DFT results

monoclinic Rh<sub>8</sub>Ir<sub>2</sub>Pt intermetallic (C2/m), recoil-free γ-ray resonance absorption by iridium-193 by DFT (r2SCAN) -> isomer shift against Ir metal (Ir) 0.67 mm/s
hexagonal Mg<sub>3</sub>Pd<sub>2</sub>PtGa<sub>3</sub> intermetallic (P-62m) by DFT (r2SCAN) -> permittivity at 633 nm (ε1) -24, permittivity at 633 nm (ε2) 18
cubic molybdenum manganese iridium germanide MoMnIrGe (F-43m) by DFT (r2SCAN) -> states at the Fermi level 0.32 per eV per atom
Lu2Pd2O7 (Fd-3m) by hybrid DFT (HSE06) -> theoretical least direct gap 3.01 eV, theoretical band gap with spin-orbit coupling 2.79 eV
hexagonal CaAgAl intermetallic (P-6m2) by DFT (r2SCAN) -> mean Bader basin volume (Ca) 14.4 Å³, mean Bader basin volume (Ag) 31.6 Å³, mean Bader basin volume (Al) 22.7 Å³
tetragonal Fe<sub>2</sub>IrPt intermetallic (I4/mmm) by DFT (r2SCAN) -> plasma frequency 4.72 eV, rms Fermi velocity 4.72 ×10⁵ m/s, resistivity times mean free path 11.1 ×10⁻¹⁶ Ω m², lowest plasma frequency 3.70 eV, highest plasma frequency 6.28 eV, resistivity times mean free path along best axis 6.37 ×10⁻¹⁶ Ω m²
orthorhombic MgZrPt intermetallic (Pnma) by DFT (r2SCAN) -> interband ε2 (0.5 eV) 64, interband ε2 (0.75 eV) 45, interband ε2 (1 eV) 39, interband ε2 (1.25 eV) 21, interband ε2 (1.5 eV) 15, interband ε2 (2 eV) 14
orthorhombic Ga<sub>2</sub>Mo<sub>3</sub>O<sub>12</sub> (gallium molybdate) (Pbcn) by DFT (r2SCAN) -> electron density of states mass 9.1 m_e, effective density of conduction states at 300 K 6.9e+20 per cm³, distance to the next conduction band 0.00 eV, hole mass 5.8 m_e, hole density of states mass 4.5 m_e, effective density of valence states at 300 K 2.4e+20 per cm³
SrAuBi (P-6m2) by r2SCAN+rVV10 -> nearest neighbours (Au–Bi) 2.76 Å, nearest neighbours (Sr–Au) 3.58 Å
hexagonal NbNiGa intermetallic (P6<sub>3</sub>/mmc) by DFT (r2SCAN) -> electrons per atom (filled shells, Nb 4d) 4.3, band centre from the Fermi level (filled shells, Nb 4d) -2.64 eV, electrons per atom (filled shells, Ni 3d) 8.8, band centre from the Fermi level (filled shells, Ni 3d) -2.23 eV, electrons per atom (filled shells, Ga 4s) 1.1, band centre from the Fermi level (filled shells, Ga 4s) -7.38 eV
orthorhombic Ca<sub>2</sub>In<sub>5</sub>Sn intermetallic (Pbam) by DFT (r2SCAN) -> plasma frequency 6.31 eV, rms Fermi velocity 9.45 ×10⁵ m/s, resistivity times mean free path 12.4 ×10⁻¹⁶ Ω m², lowest plasma frequency 6.13 eV, highest plasma frequency 6.43 eV, resistivity times mean free path along best axis 12.1 ×10⁻¹⁶ Ω m²
monoclinic Mg<sub>12</sub>In<sub>5</sub>Ga<sub>2</sub> intermetallic (C2/m) by DFT (r2SCAN) -> volume 22.4 Å³ per atom
monoclinic HgBrCl (P2<sub>1</sub>/m) by r2SCAN+rVV10 -> formation energy -0.69 eV per atom
tetragonal MgCoRh<sub>2</sub> intermetallic (P4/mmm) by DFT (r2SCAN) -> states at the Fermi level per eV per atom of its element (Co 3d) 0.75, states at the Fermi level per eV per atom of its element (Rh 4d) 0.61
orthorhombic tantalum palladium selenide Ta<sub>2</sub>Pd<sub>3</sub>Se<sub>8</sub> (Pbam) by DFT (r2SCAN) -> electron effective mass 0.56 electron masses
CoO2 (C2/m) by hybrid DFT (HSE06) -> theoretical band gap 2.14 eV
monoclinic Sr<sub>4</sub>PdZn intermetallic (C2/c) by DFT (r2SCAN) -> quadrupole coupling size (Zn) 3.97 MHz, highest NQR line (Zn) 1.19 MHz
monoclinic LiAlAs<sub>2</sub>O<sub>7</sub> (C2) by DFT (r2SCAN) -> mean Bader basin volume (Li) 3.3 Å³, mean Bader basin volume (Al) 3.2 Å³, mean Bader basin volume (As) 7.1 Å³, mean Bader basin volume (O) 14.0 Å³
orthorhombic Hf<sub>2</sub>AgAu intermetallic (Pmma) by DFT (r2SCAN) -> colour CIELAB (L*) 76, colour CIELAB (a*) 1, colour CIELAB (b*) -7, colour CIELAB (C*) 7
tetragonal Mg<sub>3</sub>Pd<sub>4</sub>Ga intermetallic (I4/mmm) by DFT (r2SCAN) -> width of hyperbolic range 0.00 eV, mean interband ε2 from 800 to 2500 nm 16
orthorhombic TiNbZnIn intermetallic (Pmmm) by DFT (r2SCAN) -> colour CIELAB (L*) 76, colour CIELAB (a*) -1, colour CIELAB (b*) 2, colour CIELAB (C*) 2
cubic Laves phase DyMn<sub>2</sub> by DFT (r2SCAN) -> interband ε2 (0.5 eV) 44, interband ε2 (0.75 eV) 40, interband ε2 (1 eV) 36, interband ε2 (1.25 eV) 33, interband ε2 (1.5 eV) 30, interband ε2 (2 eV) 15
B1 indium nitride by GW (G0W0 from r2SCAN) -> theoretical band gap 0.87 eV; vs observed: InN (phase not stated): band gap 0.7 eV (typical value)
orthorhombic cesium copper cadmium sulfide CsCuCdS<sub>2</sub> (Cmme) by r2SCAN+rVV10 -> volume 26.3 Å³ per atom